Simulation summary

DFT (r2SCAN) run on gamma-Ba4Ta2O9 (P63/m), germanium replacing tantalum (Ge_Ta), 1-in-4 replacement finished: lattice parameter a = 6.041 Å, c-axis lattice parameter = 16.53 Å, average distance from the dopant site to its 3 nearest neighbors = 1.830 Å, atomic volume change ΔΩ/Ω_0 = -1.787 %
DFT (r2SCAN) run on BaCo2S3 (Cmcm), As substituting for S (4-fold site), 1 in 12 finished: lattice parameter a = 8.578 Å, b lattice parameter = 10.93 Å, c-axis lattice parameter = 5.275 Å, average distance from the dopant site to its 4 nearest neighbors = 2.286 Å, atomic volume change ΔΩ/Ω_0 = -5.190 %
DFT (r2SCAN) run on intermetallic CaNi3Al2 (P6/mmm), barium replacing calcium (Ba_Ca), 1-in-6 replacement finished: lattice parameter a = 5.291 Å, c-axis lattice parameter = 3.756 Å, average distance from the dopant site to its 18 nearest neighbors = 3.245 Å, atomic volume change ΔΩ/Ω_0 = 1.975 %
DFT (r2SCAN) run on MgO (Fm-3m), Se substituting for Mg, 1 in 27 finished: lattice parameter a = 4.243 Å, average distance from the dopant site to its 6 nearest neighbors = 2.291 Å, atomic volume change ΔΩ/Ω_0 = 2.736 %
DFT (r2SCAN) run on barium lutetium oxide (BaLu2O4) (Fd-3m) finished: lattice parameter a = 9.788 Å
DFT (r2SCAN) run on PbSnSeTe (R-3m), antimony replacing tellurium (Sb_Te) (next to 6 Pb), 1-in-8 replacement finished: lattice parameter a = 4.416 Å, c-axis lattice parameter = 43.45 Å, average distance from the dopant site to its 6 nearest neighbors = 3.133 Å, atomic volume change ΔΩ/Ω_0 = -1.054 %
DFT (r2SCAN) run on intermetallic RuIr3 (R-3m) finished: lattice parameter a = 2.712 Å, c-axis lattice parameter = 26.60 Å, ρ_calc = 19.93 g/cm3, ⟨d_NN⟩ = 2.690 Å, shortest interatomic contact = 2.683 Å
DFT (r2SCAN) run on intermetallic Pt2CuAl (P4/mmm) finished: lattice parameter a = 3.971 Å, c-axis lattice parameter = 3.488 Å